Computed values

r2SCAN ΔSCF on r2SCAN+rVV10 geometries run on dried a-SiO2 with strained, exposed Si atoms and 1.4 free OH groups per nm², C atom (bonded to 3 H and C; C-C 1.47 Å) of intact adsorbed acetone, 0.69 nm⁻² coverage (remark: not checked against measurements; one small patch, and a learned potential made the glass; the surface is metastable, as it has a lower form; at best metastable, as a reacted form is lower) finished: core-level C 1s binding-energy shift (relative to C bonded to 3 H and C in gaseous acetone) = 0.69 eV, initial-state part of the C 1s shift (relative to C bonded to 3 H and C in gaseous acetone) = 1.55 eV, final-state (screening) part of the C 1s shift (relative to C bonded to 3 H and C in gaseous acetone) = -0.86 eV
harmonic transition-state theory on r2SCAN+rVV10//rev-vdW-DF2 run on the reaction SiBrCH3* → SiCH3* + Br* on Si-terminated tetragonal MoSi2(112) (remark: the same calculation in rev-vdW-DF2 missed its lab check on barriers) finished: log10 of the rate constant of the forward reaction in s⁻¹ at 200 °C = 9.7, log10 of the rate constant of the forward reaction in s⁻¹ at 300 °C = 10.2, log10 of the rate constant of the forward reaction in s⁻¹ at 400 °C = 10.5
PBEsol ΔSCF on r2SCAN+rVV10 geometries run on clean CoSi2(111) surface with Si–Co–Si trilayer termination, Ta atom (bonded to 5 Cl, and to Co and 3 Si of the surface) of intact adsorbed TaCl5, 0.91 nm⁻² coverage (remark: not checked against measurements; at best metastable, as a reacted form is lower; less sure for a transition metal in a compound) finished: Ta 4f7/2 binding energy shift relative to Ta bonded to 5 Cl in gas-phase TaCl5, with the work function of the adsorbate-free surface added = -3.64 eV
r2SCAN+rVV10 run on RuAl (110) surface, bare before adsorption, with 8.0 × 10¹⁴ O atoms/cm² adsorbed, reaction H2O(g) → O(surface) + H2(g), cell area 1.00 nm² (remark: this method missed its lab check; a rebuilt layer, which a real surface needn't reach; r2SCAN+rVV10's magnetism here may be an artefact) finished: mean energy change of the reaction on going from zero to this coverage = -1.27 eV